clean Mo(110), surface Mo atom (bonded to 10 Mo, and to 2 C of the adsorbate; 0.1 Å above the adsorbate-free surface's top heavy atom; one of 2 alike) beside intact adsorbed HfCp2Me2, adsorbed at an areal density of 0.89/nm²
functional: PBEsol ΔSCF on r2SCAN+rVV10 geometries
remark: its lab check passed, but had no case like this; partly dissociated, with a bond stretched by over 18%; at best metastable, as a reacted form is lower
core-level Mo 3d5/2 binding energy (from the Fermi level, calibrated to one measured line): 227.86 eV
core-level Mo 3d5/2 binding-energy shift (relative to the substrate's own line): -0.04 eV